Computed values

Task: estimate the RPBE on rescaled rev-vdW-DF2 geometries result for Pt(111) with one Pt atom 4.6 Å below the surface replaced by Ag (remark: the same calculation in rev-vdW-DF2 missed its lab check on pure metals).
Answer: E_f(Ag_Pt) with respect to solid Ag and Pt 0.16 eV

Q: What does PBEsol on rescaled r2SCAN geometries give for the H-N pair (interstitial H and interstitial N) in Mo (space group Im-3m) (108-site supercell, 3.03 Å apart, sharing 1 host neighbour, H beside 4 Mo, N beside 6 Mo) (remark: not checked against measurements; the interaction reaches far, so further shells and periodic images may matter)?
A: The binding energy (positive for attraction) is -0.090 eV.

Q: What does transition-state theory on r2SCAN+rVV10 give for isopropoxodimethylaluminium adsorbed on a full inhibitor layer of (dimethylamino)trimethylsilane (bound by SiMe3(NMe2) → SiC5H14N* + ½ H2; 1.9 per nm²), less one molecule per cell, on clean (0001) surface of ruthenium (1.57 nm² cell, gas at 10 Pa) (remark: not checked against measurements; with estimated vibrations)?
A: The base-10 logarithm of the equilibrium fractional coverage of the intact adsorbate at 250 °C, without reactions is 0.0.

Q: What does transition-state theory on optB88-vdW//r2SCAN+rVV10 give for the reaction O-[C3H9Si]* + HfCp2Cl2 → O-Hf(C5H5)2Cl* + [C3H9Si]Cl (HfCp2Cl2 = dichlorobis(cyclopentadienyl)hafnium) at a full inhibitor layer of (dimethylamino)trimethylsilane (bound by SiMe3(NMe2) + H* → SiC3H9* + C2H7N; 2.8 per nm²), less one molecule per cell, on amorphous SiO₂ with 4.1 OH per 100 Å² of surface (1.45 nm² cell, gas at 10 Pa) (remark: not checked against measurements; a higher saddle may lie on the way; one patch of a glass that a learned potential made; the slab has a lower form; with estimated vibrations)?
A: The decadic logarithm of the rate coefficient in s⁻¹ for reaction out of the adsorbed state at 250 °C is -18.0.

Task: estimate the ωB97X-D3(BJ) result for gaseous Co(CO)2(NO)(OH2)⁺ (doublet, cation of: aquadicarbonyl(nitrosyl)cobalt).
Answer: largest angle subtended at Co by C and N 109 deg, smallest C–Co–O bond angle 102 deg, largest angle subtended at Co by C and O 114 deg and N–Co–O valence angle 128 deg

Task: estimate the transition-state theory on rev-vdW-DF2 on r2SCAN+rVV10 geometries result for one CH4 molecule in carbon-doped oxide (SiCOH) with one CH3 per Si (amorphous Si₂₂C₂₂O₃₃H₆₆ model) (remark: not checked against measurements; the glass is a bond-switching model; uncertain by an order of magnitude or more; a real film may be far more permeable; in some cells what the saddle joins is unconfirmed, or the top is approximate, as no saddle converged, or the gas only turns or shifts at the saddle, or a lower path may be missing, or one of the path's saddles is unconfirmed, so the barrier may be too low).
Answer: decadic logarithm of the gas permeability coefficient in mol/(m s Pa), low-concentration limit, 25 °C, median of 5 model cells -21.4, decadic logarithm of the gas permeability coefficient in mol/(m s Pa), low-concentration limit, 200 °C, median of 5 model cells -18.7 and decadic logarithm of the gas permeability coefficient in mol/(m s Pa), low-concentration limit, 400 °C, median of 5 model cells -17.3

Task: estimate the r2SCAN+rVV10//rev-vdW-DF2 result for O adatom on Rh(111) precovered with 6.0 CO per nm² (1.01 nm² cell) (remark: the same calculation in rev-vdW-DF2 missed its lab check on clean surfaces; the slab's lower magnetic state isn't used).
Answer: energy of formation from H₂O(g) and H₂(g) 0.52 eV and E_ads − E_ads(clean surface), positive if weaker 0.36 eV

Q: What does rev-vdW-DF2 give for the Si-terminated (112) slab of tetragonal MoSi₂ with Mg substituted at one Si site 4.4 Å below the surface (remark: this method missed its lab check on pure metals)?
A: The E_f(Mg_Si) with respect to solid Mg and Si is 1.38 eV.